When interstitial N in alpha-Al2O3 (R-3c) (charge 0, spin 1/2, about C1 symmetry, nucleus: O with 4 Al at 1.86 to 1.99 Å, 2.52 Å from the atom with the most spin) is calculated with HSE, the ¹⁷O A-tensor eigenvalue of smallest magnitude is -2.71 MHz, the ¹⁷O A-tensor eigenvalue of intermediate magnitude is -2.75 MHz, the largest-magnitude principal value of the ¹⁷O hyperfine tensor is -8.34 MHz and the core contribution to the ¹⁷O Fermi contact term is 1.18 MHz.

We ran HSE on Mg_Si-P_Si in low quartz (silica) (charge 0, spin 1/2, about C1 symmetry, nucleus: O with 1 Si at 1.56 Å and 1 Mg at 1.83 Å, 3.05 Å from the atom with the most spin) (remark: HSE06, which gave the structure, may spread the hole too far) and found that its ¹⁷O A-tensor eigenvalue of smallest magnitude is 2.91 MHz, its ¹⁷O A-tensor eigenvalue of intermediate magnitude is 3.22 MHz, its largest-magnitude principal value of the ¹⁷O hyperfine tensor is -11.0 MHz and its core contribution to the ¹⁷O Fermi contact term is 3.83 MHz.

We ran HSE on V_Ga-V_O in InGaZnO₄ (IGZO) (P2/m, No. 10) (Ga and Zn ordered in rows, charge 0, spin 1/2, on the O site with 2 Ga and 2 Zn at a mean 1.99 Å, about C1 symmetry, nucleus: O with 2 Ga at 1.88 to 2.17 Å and 2 Zn at 1.99 to 2.00 Å, 2.55 Å from the atom with the most spin) and found that its ¹⁷O A-tensor eigenvalue of smallest magnitude is -8.78 MHz, its ¹⁷O A-tensor eigenvalue of intermediate magnitude is -8.92 MHz, its largest-magnitude principal value of the ¹⁷O hyperfine tensor is -49.2 MHz and its core contribution to the ¹⁷O Fermi contact term is 11.1 MHz.

We ran HSE on C_O-V_O in ordered Hf₀.₅Zr₀.₅O₂ (Pc, No. 7) (polar orthorhombic phase, Hf and Zr in alternate (001) planes, charge +3, spin 1/2, on the O site with 1 Hf and 2 Zr at a mean 2.11 Å and the O site with 2 Hf and 1 Zr at a mean 2.11 Å, about C1 symmetry, nucleus: O with 1 C at 1.40 Å, 1 Hf at 2.17 Å and 2 Zr at 2.21 to 2.28 Å, 1.4 Å from the atom with the most spin) and found that its ¹⁷O A-tensor eigenvalue of smallest magnitude is 5.90 MHz, its ¹⁷O A-tensor eigenvalue of intermediate magnitude is 7.45 MHz, its largest-magnitude principal value of the ¹⁷O hyperfine tensor is -40.9 MHz and its core contribution to the ¹⁷O Fermi contact term is 11.8 MHz.

We ran HSE on As on Zr's site in monoclinic ZrO2 (P21/c) (charge 0, spin 1/2, about C1 symmetry, nucleus: O with 1 As at 2.15 Å and 3 Zr at 2.18 to 2.33 Å, 2.15 Å from the atom with the most spin) (remark: this charge is never the stable one) and found that its ¹⁷O A-tensor eigenvalue of smallest magnitude is -31.2 MHz, its ¹⁷O A-tensor eigenvalue of intermediate magnitude is -31.3 MHz, its largest-magnitude principal value of the ¹⁷O hyperfine tensor is -116 MHz and its core contribution to the ¹⁷O Fermi contact term is 23.7 MHz.

We ran HSE on the Sn_Hf defect in m-hafnium oxide (charge +1, spin 1/2, about C1 symmetry, nucleus: O with 3 Hf at 2.04 to 2.20 Å, 2.65 Å from the atom with the most spin) and found that its ¹⁷O A-tensor eigenvalue of smallest magnitude is -0.11 MHz, its ¹⁷O A-tensor eigenvalue of intermediate magnitude is 0.43 MHz, its largest-magnitude principal value of the ¹⁷O hyperfine tensor is -43.4 MHz and its core contribution to the ¹⁷O Fermi contact term is 12.3 MHz.

We ran HSE on a vacancy of O in HfSiO4 (I41/amd) (charge -3, spin 1/2, about Cs symmetry, nucleus: O with 1 Si at 1.63 Å and 2 Hf at 2.12 to 2.25 Å, 3.73 Å from the atom with the most spin, mean of 2 alike) (remark: the state is in doubt) and found that its ¹⁷O A-tensor eigenvalue of smallest magnitude is -5.30 MHz, its ¹⁷O A-tensor eigenvalue of intermediate magnitude is -5.42 MHz, its largest-magnitude principal value of the ¹⁷O hyperfine tensor is -8.73 MHz and its core contribution to the ¹⁷O Fermi contact term is 0.65 MHz.

We ran HSE on Fe on Si's site in Si2N2O (Cmc21) (charge +1, spin 3/2, about C1 symmetry, nucleus: O with 1 Si at 1.64 Å and 1 Fe at 1.74 Å, 1.74 Å from the atom with the most spin) (remark: the ground state is unsure) and found that its ¹⁷O A-tensor eigenvalue of smallest magnitude is -9.68 MHz, its ¹⁷O A-tensor eigenvalue of intermediate magnitude is -16.5 MHz, its largest-magnitude principal value of the ¹⁷O hyperfine tensor is -29.7 MHz and its core contribution to the ¹⁷O Fermi contact term is 8.07 MHz.

We ran HSE on the V_O defect in rutile titanium dioxide (P4₂/mnm, No. 136) (charge 0, spin 1, about C1 symmetry, nucleus: O with 3 Ti at 1.88 to 2.03 Å, 2.03 Å from the atom with the most spin) and found that its ¹⁷O A-tensor eigenvalue of smallest magnitude is 0.31 MHz, its ¹⁷O A-tensor eigenvalue of intermediate magnitude is 3.92 MHz, its largest-magnitude principal value of the ¹⁷O hyperfine tensor is 4.79 MHz and its core contribution to the ¹⁷O Fermi contact term is -0.59 MHz.

When the Ga_Sn defect in rutile tin dioxide (P4₂/mnm, No. 136) (charge 0, spin 1/2, about C2v symmetry, nucleus: O with 2 Sn at 2.19 Å and 1 Ga at 2.20 Å, with the most spin) is calculated with HSE, the ¹⁷O A-tensor eigenvalue of smallest magnitude is 79.6 MHz, the ¹⁷O A-tensor eigenvalue of intermediate magnitude is 80.8 MHz, the largest-magnitude principal value of the ¹⁷O hyperfine tensor is -312 MHz and the core contribution to the ¹⁷O Fermi contact term is 113 MHz.

When V_Ge-Hᵢ in argutite (germanium dioxide) (charge -2, spin 1/2, about Cs symmetry, nucleus: O with 2 Ge at 1.91 to 1.92 Å, with the most spin) is calculated with HSE, the ¹⁷O A-tensor eigenvalue of smallest magnitude is 79.9 MHz, the ¹⁷O A-tensor eigenvalue of intermediate magnitude is 82.8 MHz, the largest-magnitude principal value of the ¹⁷O hyperfine tensor is -317 MHz and the core contribution to the ¹⁷O Fermi contact term is 114 MHz.

When the V_Mg defect in B1 magnesium oxide (charge -1, spin 1/2, about C4v symmetry, nucleus: O with 5 Mg at 1.99 to 2.06 Å, 3.06 Å from the atom with the most spin, mean of 4 alike) is calculated with HSE (remark: HSE06, which gave the structure, may spread the hole too far), the ¹⁷O A-tensor eigenvalue of smallest magnitude is 2.25 MHz, the ¹⁷O A-tensor eigenvalue of intermediate magnitude is 2.26 MHz, the largest-magnitude principal value of the ¹⁷O hyperfine tensor is -13.3 MHz and the core contribution to the ¹⁷O Fermi contact term is 4.20 MHz.

We ran HSE on the Fe_In defect in bixbyite indium oxide (charge 0, spin 5/2, on the In site with 6 O at a mean 2.19 Å, about C2 symmetry, nucleus: O with 1 Fe at 2.09 Å and 3 In at 2.16 to 2.24 Å, 2.09 Å from the atom with the most spin, mean of 2 alike) and found that its ¹⁷O A-tensor eigenvalue of smallest magnitude is -7.90 MHz, its ¹⁷O A-tensor eigenvalue of intermediate magnitude is -8.26 MHz, its largest-magnitude principal value of the ¹⁷O hyperfine tensor is -16.4 MHz and its core contribution to the ¹⁷O Fermi contact term is 2.72 MHz.

When O_N-P_Si in β-silicon nitride (charge +1, spin 1/2, on the N site with 3 Si at a mean 1.73 Å, about Cs symmetry, nucleus: O with 2 Si at 1.65 Å, part of the defect, 3.04 Å from the atom with the most spin) is calculated with HSE (remark: this charge is never the stable one), the ¹⁷O A-tensor eigenvalue of smallest magnitude is 0.28 MHz, the ¹⁷O A-tensor eigenvalue of intermediate magnitude is 0.67 MHz, the largest-magnitude principal value of the ¹⁷O hyperfine tensor is 0.70 MHz and the core contribution to the ¹⁷O Fermi contact term is -0.04 MHz.

When the Oᵢ defect in cubic yttrium oxide (charge +1, spin 1/2, about C1 symmetry, nucleus: O with 4 Y at 2.26 to 2.37 Å, 3.75 Å from the atom with the most spin) is calculated with HSE, the ¹⁷O A-tensor eigenvalue of smallest magnitude is 0.34 MHz, the ¹⁷O A-tensor eigenvalue of intermediate magnitude is 0.40 MHz, the largest-magnitude principal value of the ¹⁷O hyperfine tensor is -7.17 MHz and the core contribution to the ¹⁷O Fermi contact term is 1.99 MHz.

We ran HSE on N on O's site next to a vacancy of Ga in β-Ga2O3 (C2/m) (charge -1, spin 1/2, on the Ga site with 4 O at a mean 1.84 Å and the O site with 3 Ga at a mean 1.87 Å, about C1 symmetry, nucleus: O with 1 N at 1.34 Å and 1 Ga at 2.05 Å, 1.34 Å from the atom with the most spin) (remark: this charge is never the stable one) and found that its ¹⁷O A-tensor eigenvalue of smallest magnitude is 15.3 MHz, its ¹⁷O A-tensor eigenvalue of intermediate magnitude is 18.5 MHz, its largest-magnitude principal value of the ¹⁷O hyperfine tensor is -116 MHz and its core contribution to the ¹⁷O Fermi contact term is 35.8 MHz.